Within HSE06 on r2SCAN+rVV10 geometries, a vacuum-separated HfO₂ (100) slab containing 6 cation planes and constructed from the antipolar orthorhombic structure (space group Pbca) (hkl for a 10.0 × 5.2 × 5.0 Å cell, surface substitution of 1 × (2 N for 3 O) per 26 Å² cell per side) (remark: not checked against measurements) is found to have a surface energy (mean of both faces, relative to the crystal and free NH3 and H2O at 0 K) of 4.7 J/m^2, an E − E_ref (ref.: bulk monoclinic P21/c with isolated NH₃ and H₂O at 0 K) of 1349.4 meV per cation, a relative energy of the parent bulk polymorph, referenced to bulk monoclinic P21/c of 57.8 meV per cation, a substitution energy relative to the bare film per 3 O replaced with 2 N, with NH₃ as reactant and H₂O as product (negative if favourable) of 4.548 eV, an absolute difference in E_vac between the top and bottom surfaces of 0.00 eV and a Δ(E_vac − E_VBM) relative to the bare film (bulk VBM, mean of the two faces) of -0.32 eV. a cubic MgO (110) slab model (rock salt, Fm-3m, 10 cation layers, no substrate) (2×2 periodicity, 2 × (oxygen exchanged for NH) on each of the two faces per 50 Å² cell) was studied in one-shot HSE06 on r2SCAN+rVV10 orbitals and geometries (remark: not checked against measurements), where its surface energy (mean of both faces, relative to the crystal and free NH3 and H2O at 0 K) equals 3.2 J/m^2, its energy relative to the bulk rock salt (Fm-3m) phase and free NH3 and H2O at 0 K equals 497.3 meV per cation and its substitution energy relative to the clean slab, per O replaced by NH, with NH₃ as reactant and H₂O as by-product (negative if exothermic) equals 1.243 eV. the (111) PtSi surface in Pnma (outer planes as cut: Pt/Si/Pt/Si2 at depths of 0.0/0.8/1.1/1.2 Å, axes: 5.7 × 3.6 × 6.0 Å) was studied in RPBE//rev-vdW-DF2 (remark: not checked against measurements), where its surface energy equals 1.0 J/m^2. Within rev-vdW-DF2, the (011) surface of Rh2Si in Pnma (outer planes as cut: Rh2/Si2/Si2/Rh2 at depths of 0.0/0.1/1.1/1.3 Å, axes: 5.5 × 3.9 × 7.4 Å) (remark: not checked against measurements) is found to have a surface energy (at mid-range chemical potentials) of 2.3 J/m^2, a surface energy (Si-poor limit) of 2.4 J/m^2 and a surface energy (Si-rich limit) of 2.1 J/m^2. a vacuum-separated Hf₀.₅Zr₀.₅O₂ (211) slab containing 4 cation planes and constructed from the antipolar orthorhombic structure (space group Pbca) (indices in the a, b, c = 10.0, 5.2, 5.1 Å setting, Hf/Zr alternating plane by plane, adsorbate-free) was studied in PBEsol in Quantum ESPRESSO on r2SCAN+rVV10 geometries (remark: not checked against measurements), where its surface energy (mean of both faces) equals 1.3 J/m^2. Within one-shot HSE06 on r2SCAN+rVV10 orbitals and geometries, a slab model of the tetragonal ZrO₂ (101) surface (P42/nmc, free-standing, 5 cation layers) (top and bottom surfaces each with 4 additional O bonded as peroxide per 45 Å² in-plane cell, indices in the 3.6 × 3.6 × 5.2 Å basis) (remark: not checked against measurements) is found to have a surface energy (mean of both faces, relative to the crystal and free O2 at 0 K) of 2.1 J/m^2, an energy with respect to the bulk monoclinic (P21/c) phase and isolated O₂ at 0 K of 692.8 meV per cation, a relative energy of the parent bulk polymorph, referenced to bulk monoclinic P21/c of 96.6 meV per cation, a chemisorption energy per O from O₂ as a peroxo species on the bare film (negative when favoured) of 0.667 eV and a Δ(E_vac − E_VBM) relative to the bare film (bulk VBM, mean of the two faces) of 0.38 eV. Within r2SCAN+rVV10, a free-standing (110) film of 6 cation layers cut from α-PbO2-type (Pbcn) SnO2 (indexed on a 4.7 × 5.7 × 5.2 Å cell, bare) (remark: not checked against measurements) is found to have a surface energy (mean of both faces) of 1.7 J/m^2, a relative energy E_rel (bulk P42/mnm rutile = 0) of 388.2 meV per cation, a bulk energy of the corresponding polymorph with respect to rutile (P42/mnm) of 41.3 meV per cation and an absolute difference in E_vac between the top and bottom surfaces of 0.00 eV. The (210) surface of Al3Sc in Pm-3m (outer planes as cut: Al2/AlSc/Al2/AlSc at depths of 0.0/0.9/1.8/2.7 Å) was studied in RPBE//rev-vdW-DF2 (remark: not checked against measurements), where its surface energy (at mid-range chemical potentials) equals 1.4 J/m^2.